r2SCAN+D3(BJ) predicts that ordered GaSe0.5S0.5 in P2_1/m (remark: doubtful) has a bulk modulus B of 24 GPa.
evGW0@r2SCAN gives ordered AlCl0.5Br2.5 in Pm (remark: doubtful: differences from other cells or methods may come from unequal k-meshes, smearings or other settings) a calculated energy band gap of 7.12 eV.
GGA-PBEsol gives Hf2ZrGeO8 in I-42m a calculated energy band gap of 4.28 eV.
mBEEF gives Ir2GeSi in P4/nmm a DOS within ~0.2 eV of EF of 0.669 states/eV per atom.
SevenNet-l3i5 (machine-learned potential) gives In2SnTe (indium tin telluride) in I-42d a lowest Γ-point phonon frequency excluding acoustic modes (imaginary reported as negative) of 24.00 1/cm.
B3LYP predicts that Zn2GeO4 in R-3 (-3% [0001] uniaxial strain) has a calculated direct gap Eg,dir of 4.189 eV, a total energy per atom referenced to zero strain of 7.095 meV atom⁻¹ and a σ_uniaxial (tensile > 0) of -5.501 GPa. As measured, unstrained Zn2GeO4 (R-3) has a band gap of 4.68 eV.
mBEEF gives Sc5Sb4O in Immm a DOS within ~0.2 eV of EF of 0.327 states/eV per atom.
evGW0@r2SCAN predicts that Ag2CdSnSTe3 in Cc has a calculated energy band gap of 0.33 eV.
MS-PBEl predicts that the Sc-Nb-Mn-Fe compound ScNbMnFe in P4_2/mmc has a DOS within ~0.2 eV of EF of 0.830 states/eV per atom and a maximum atom-resolved spin moment of 0.004 μ_B.
GGA-PBEsol gives SrCaCu4O4 (strontium calcium copper oxide) in I-4m2 (+6.75% [100]/[001] shear strain) an average electron effective mass of 0.26 m₀.
SCAN predicts that the La-Y-Mg-Al compound LaYMgAl in P4mm has a calculated energy band gap of 0.00 eV.
r²SCAN gives the Gd-Co-Sn compound GdCoSn2 in Cmmm a net magnetization of 1.77 μ_B/atom.
PET-MAD-S 1.6 (machine-learned potential) predicts that IrSbS in P21/c has a lowest Γ-point phonon frequency excluding acoustic modes (imaginary reported as negative) of 97.93 1/cm.
HSE predicts that the Pd-Ni compound Pd3Ni4 in Imm2 (spin-paired calculation) has a DOS within ~0.4 eV of EF of 0.985 states/eV per atom.
r2SCAN+D3(BJ) gives CuC4P3 in Ima2 a mass density of 2.403 g/cm3, a mean NN distance of 1.568 Å, an a of 8.052 Å, a b lattice parameter of 10.88 Å, a c-axis lattice parameter of 6.451 Å and a Cu-site bond length averaged over the 5 nearest neighbours of 2.375 Å.
r²SCAN gives ZrTiSi in I4/mmm a formation enthalpy of -0.81 eV/atom.